First-principles data

| compound | symmetry | case | method | remark | surface energy [J/m2] |
|---|---|---|---|---|---|
| HfZr₄N | P-1, no. 2 | (110) face, 3.7 Å film | PBEsol | - | 2.0 |
| NiCu₂ | P-3m1, no. 164 | (0001) face, 12.2 Å film | LDA | doubtful: it includes the strain energy of another functional's geometry | 1.9 |